Simulation summary

* wurtzite AlN with 25% Sc on the cation sublattice, the Sc atoms occupying only every other basal plane, stress-free, Al36Sc12N48 cell, uniform polarization reversal through the layered hexagonal structure: PBEsol (remark: the same calculation in r2SCAN+rVV10 missed its lab check; real films switch at far lower fields) intrinsic coercive field from the path's steepest slope (forward) 16.3 MV/cm, intrinsic coercive field from the path's steepest slope (backward) 16.2 MV/cm
* polar o-ZrO₂ co-doped on the cation sublattice with Sc (12.5%) and Ta (12.5%), stress-free, one quasi-random Zr24Sc4Ta4O64 cell, uniform polarization reversal with the polar and spacer layers swapping roles: r2SCAN+rVV10 (remark: this method missed its lab check; another path to the same state is lower; real films switch at far lower fields) intrinsic coercive field from the path's steepest slope (forward) 12.9 MV/cm, intrinsic coercive field from the path's steepest slope (backward) 13.3 MV/cm